Calculated properties

cubic AlAg3 (Fm-3m, no. 225) by DFT (PBEsol) -> density of states N(E) averaged over approximately EF ± 0.2 eV 0.264 states/eV per atom, average band velocity magnitude at EF 13.39 10⁵ m/s, free-carrier plasma energy averaged over all directions 8.846 eV, direction-averaged ρλ 8.612 10⁻¹⁶ Ω m²
Na4PtO4 (I4/m) by DFT (PBE) -> density of states N(E) averaged over approximately EF ± 0.2 eV 1.057 states/eV per atom, shear modulus (VRH average) 23.31 GPa, Hill Young's modulus EH 59.39 GPa, C11 70.02 GPa, C12 18.64 GPa, C13 30.87 GPa